Computed values

Ru diffusion along the coincident-site Cu(111)/TaN(0001) heterointerface (N-terminated, WC-type TaN), 4:3 heterointerface supercell, azimuthal angle 30°, misfit strain of -0.6% and -0.6% accommodated in TaN by r2SCAN meta-GGA (remark: this method missed its lab check; an idealized interface) => migration energy of the Ru–vacancy pair on Cu sites along [-101] 1.39 eV, migration energy of the Ru–vacancy pair on Cu sites along [1-21] 1.39 eV